Simulation summary

Within r2SCAN, Sr2Pb [No. 62] is found to have a total magnetic moment per atom of 0.0 μ_B/atom.
Within r2SCAN, SrCaIBr3 [No. 4] is found to have a total magnetic moment per atom of 0.0 μ_B/atom.
Within r2SCAN, KInTe2 [No. 140] is found to have a total magnetic moment per atom of 0.0 μ_B/atom.
Within HSE06+D3, TaOCl2 [C2/m] is found to have a total magnetic moment per atom of 0.0 μ_B/atom.
TiAuAl [No. 216] was studied in PBEsol, where its total magnetic moment per atom equals 0.0 μ_B/atom.
Rb2LiAlF6 [No. 139] was studied in r2SCAN, where its total magnetic moment per atom equals 0.0 μ_B/atom.
Within r2SCAN+rVV10, YInGe2Te6 [No. 146] is found to have a total magnetic moment per atom of 0.0 μ_B/atom.
Ra2Pd2Hg [Immm] was studied in r2SCAN, where its total magnetic moment per atom equals 0.0 μ_B/atom.